We ran r2SCAN on an ordered alloy formed by replacing 1 out of every 8 Al atoms with C in AlN [P63mc] (wz-Al7CN8, charge-neutral, SG Cm, shear loading on (10-10) along [-12-10], remaining stresses relaxed) (remark: the cell distorts with no load, and only one orientation of that was followed) and found that its μ_tot per 16-atom cell (shear strain γ = 0%) is 1 Bohr magnetons, its μ_tot per 16-atom cell (shear strain γ = 1.4%) is 1 Bohr magnetons, its μ_tot per 16-atom cell (shear strain γ = 3.5%) is 1 Bohr magnetons, its μ_tot per 16-atom cell (shear strain γ = 7%) is 1 Bohr magnetons, its μ_tot per 16-atom cell (shear strain γ = 10.5%) is 1 Bohr magnetons and its μ_tot per 16-atom cell (shear strain γ = 14%) is 1 Bohr magnetons.